DFT results

At the DFT-PBEsol level, wurtzite-type GaN with antimony substituted on 33.3% of the cation sites (stress-free, one quasi-random Ga32Sb16N48 cell) (remark: not checked against measurements) shows a longitudinal wave velocity along the c axis at constant electric displacement of 5.06 km s⁻¹.

According to hybrid DFT (HSE06), wurtzite-type AlN with lutetium substituted on 16.7% of the cation sites (stress-free, one quasi-random Al40Lu8N48 cell) has a longitudinal wave velocity along the c axis at constant electric displacement of 8.17 km s⁻¹.

At the DFT (r2SCAN) level, wurtzite-type GaN with scandium substituted on 16.7% of the cation sites ((0001) film at +1% biaxial strain, one quasi-random Ga40Sc8N48 cell) (remark: not checked against measurements) shows a longitudinal wave velocity along the c axis at constant electric displacement of 7.44 km s⁻¹.

At the DFT-PBEsol level, wurtzite-type ZnO with calcium substituted on 8.33% of the cation sites (stress-free, one quasi-random Zn44Ca4O48 cell) (remark: not checked against measurements) shows a longitudinal wave velocity along the c axis at constant electric displacement of 6.13 km s⁻¹.

At the r2SCAN+rVV10 level, wurtzite GaN with Gd on 33.3% of the cation sites ((0001) film at +3% biaxial strain, one quasi-random Ga32Gd16N48 cell) (remark: not checked against measurements) shows a longitudinal wave velocity along the c axis at constant electric displacement of 5.87 km s⁻¹.

According to r2SCAN+rVV10, wurtzite-type AlN with lanthanum substituted on 33.3% of the cation sites ((0001) film at +2% biaxial strain, one quasi-random Al32La16N48 cell) (remark: not checked against measurements) has a longitudinal wave velocity along the c axis at constant electric displacement of 7.07 km s⁻¹.

At the r2SCAN+rVV10 level, wurtzite ZnO ((0001) film at +3% biaxial strain) (remark: not checked against measurements) shows a longitudinal wave velocity along the c axis at constant electric displacement of 5.90 km s⁻¹.

At the DFT (r2SCAN) level, wurtzite-type GaN with yttrium substituted on 16.7% of the cation sites ((0001) film at +3% biaxial strain, one quasi-random Ga40Y8N48 cell) (remark: not checked against measurements) shows a longitudinal wave velocity along the c axis at constant electric displacement of 6.94 km s⁻¹.